First-principles data

Al6 Ca4 O13 (I-43m, No. 217) was studied in GW (G0W0@r²SCAN), where its computed least direct gap equals 6.75 eV, its quasiparticle weight at valence top equals 0.77 and its quasiparticle weight at conduction bottom equals 0.87.

Within HSE, Rb1 S3 Ta1 (P2_1/m, No. 11) is found to have a computed least direct gap of 1.58 eV, a computed band gap with spin-orbit coupling of 1.52 eV and a computed least direct gap with spin-orbit coupling of 1.59 eV.

Within r²SCAN+rVV10, Cs6 Sb3 Tl1 (P2_1/m, No. 11) is found to have a computed least direct gap of 0.88 eV and a computed band gap with spin-orbit coupling of 0.82 eV.

Within HSE, As1 K2 Te2 (Pnma, No. 62) is found to have a computed least direct gap of 1.78 eV, a computed band gap with spin-orbit coupling of 1.59 eV and a computed least direct gap with spin-orbit coupling of 1.68 eV.

Within HSE, K4W2O6S2·3H2O (C2/c, No. 15) is found to have a computed least direct gap of 5.08 eV, a computed band gap with spin-orbit coupling of 5.03 eV and a computed least direct gap with spin-orbit coupling of 5.03 eV.

Within HSE, Fe1 Ir1 O6 Tl2 (R-3, No. 148) is found to have a computed least direct gap of 0.37 eV.

Au1 I5 K2 O15 (Cmc2_1, No. 36) was studied in HSE, where its computed least direct gap equals 3.44 eV, its computed band gap with spin-orbit coupling equals 3.39 eV and its computed least direct gap with spin-orbit coupling equals 3.47 eV.

Within HSE, F6 Hg1 Ni1 (R-3, No. 148) is found to have a computed least direct gap of 3.35 eV and a computed band gap with spin-orbit coupling of 3.30 eV.

Within GW (G0W0@r²SCAN), H2 K1 N1 (P2_1/m, No. 11) is found to have a computed least direct gap of 5.13 eV, a quasiparticle weight at valence top of 0.78 and a quasiparticle weight at conduction bottom of 0.85.

CsNaPbCl6 (P312) was studied in HSE, where its computed least direct gap equals 3.11 eV, its computed band gap with spin-orbit coupling equals 3.10 eV and its computed least direct gap with spin-orbit coupling equals 3.10 eV.

Ba2 O5 Te1 (C2, No. 5) was studied in HSE, where its computed least direct gap equals 4.61 eV, its computed band gap with spin-orbit coupling equals 4.10 eV and its computed least direct gap with spin-orbit coupling equals 4.61 eV.

Within HSE, La3O3(AsO4) (C2/m) is found to have a computed least direct gap of 5.34 eV and a computed band gap with spin-orbit coupling of 5.34 eV.

Within HSE, BiMo2F11 (Ibam) is found to have a computed least direct gap of 2.87 eV.

Within HSE, Ac1 Ba1 N4 Np1 (I4mm, No. 107) is found to have a computed least direct gap of 1.63 eV, a computed band gap with spin-orbit coupling of 0.85 eV and a computed least direct gap with spin-orbit coupling of 1.15 eV.

Within HSE, Br8 Ca1 Fe2 (C2/m, No. 12) is found to have a computed least direct gap of 2.92 eV.

Ba1 In1 Li1 Sb2 (I-4m2, No. 119) was studied in HSE, where its computed least direct gap equals 0.59 eV, its computed band gap with spin-orbit coupling equals 0.31 eV and its computed least direct gap with spin-orbit coupling equals 0.48 eV.

Within HSE, Ag3 Se4 Tl1 V1 (P-43m, No. 215) is found to have a computed least direct gap of 1.63 eV.

K2BaThO4 (P2/m) was studied in HSE, where its computed least direct gap equals 4.45 eV, its computed band gap with spin-orbit coupling equals 4.31 eV and its computed least direct gap with spin-orbit coupling equals 4.31 eV.

F6 Sc1 W1 (R-3, No. 148) was studied in HSE, where its computed least direct gap equals 3.79 eV.

Within HSE, Ag1 O3 Te1 (P2_1/c, No. 14) is found to have a computed least direct gap of 3.39 eV, a computed band gap with spin-orbit coupling of 3.31 eV and a computed least direct gap with spin-orbit coupling of 3.36 eV.

Bi2 Br1 O4 Tl1 (P4/mmm, No. 123) was studied in HSE, where its computed least direct gap equals 3.04 eV, its computed band gap with spin-orbit coupling equals 2.08 eV and its computed least direct gap with spin-orbit coupling equals 2.83 eV.

Within HSE, Sn3B3O7F (Pna21) is found to have a computed least direct gap of 4.07 eV, a computed band gap with spin-orbit coupling of 4.02 eV and a computed least direct gap with spin-orbit coupling of 4.04 eV.

Within HSE, Cu1 F6 Fe1 Ni1 (P4_2nm, No. 102) is found to have a computed least direct gap of 1.29 eV.

Within HSE, BiMoO4Br (C2/m) is found to have a computed least direct gap of 3.67 eV, a computed band gap with spin-orbit coupling of 3.13 eV and a computed least direct gap with spin-orbit coupling of 3.13 eV.

Ca2ZnRuO6 (C2/m) was studied in HSE, where its computed least direct gap equals 0.75 eV.

Within HSE, C14H13F2N3O2S (P-1) is found to have a computed least direct gap of 2.90 eV and a computed band gap with spin-orbit coupling of 2.85 eV.

Within HSE, Rb2LaCeSe4 (P2/m) is found to have a computed least direct gap of 3.01 eV.

CmBS3 (Pna21) was studied in HSE, where its computed least direct gap equals 3.34 eV and its computed band gap with spin-orbit coupling equals 3.19 eV.

Cd1 Li1 Rb1 S2 (C2/m, No. 12) was studied in HSE, where its computed least direct gap equals 2.96 eV and its computed band gap with spin-orbit coupling equals 2.96 eV.

C5H16N2O10Te2V2 (P-1) was studied in r²SCAN+U+rVV10, where its computed least direct gap equals 3.40 eV, its computed band gap with spin-orbit coupling equals 3.34 eV and its computed least direct gap with spin-orbit coupling equals 3.40 eV.

Within HSE, Ba3Ga10GeO20 (C2/m) is found to have a computed least direct gap of 4.77 eV and a computed band gap with spin-orbit coupling of 4.71 eV.

Within HSE, Cl6 Cs1 Ti1 Tl1 (P312, No. 149) is found to have a computed least direct gap of 3.00 eV, a computed band gap with spin-orbit coupling of 2.90 eV and a computed least direct gap with spin-orbit coupling of 2.96 eV.